Simulation summary

| formula | symmetry | case | method | result |
|---|---|---|---|---|
| (100)-oriented BeHg3Te4 surface | I-42m | 6.3 Å thick layer | HSE06 | mean NN distance 2.526 angstrom; height difference between the highest and lowest nuclei in the film 7.329 angstrom; minimum nearest-neighbour distance 2.415 angstrom |
| Nb3W3Mo2 | Immm | (010) surface, 9.0 Å film | r2SCAN | mean NN distance 2.697 angstrom; height difference between the highest and lowest nuclei in the film 6.965 angstrom; minimum nearest-neighbour distance 2.650 angstrom |
| Ru9Ir7 | P3m1 | - | HSE06 | E_form 0.0 eV per atom |
| (100)-oriented AlZn surface | P4/nmm | 12.7 Å thick layer | PET-OMat-S (machine-learned potential) | surface energy per unit area 0.9 J/m² |
| RuNi3Si8 | Fmmm | In substituting for Si, 1 in 16 | HSE06 | D(E) averaged from about 0.4 eV below to about 0.4 eV above EF 0.192 states/eV per atom |
| Al2AsInN2 | Cm | neutral N_As defect (next to 3 Al and 1 In), 36 atoms per supercell | LDA | D(E) averaged from about 0.4 eV below to about 0.4 eV above EF 0.060 states/eV per atom |
| LiLuSSe | P1 | - | r2SCAN+rVV10 | E_form -2.0 eV per atom |
| (001)-oriented Ag2O4P surface | Fddd | 5.9 Å thick layer | r2SCAN | surface energy per unit area 0.7 J/m² |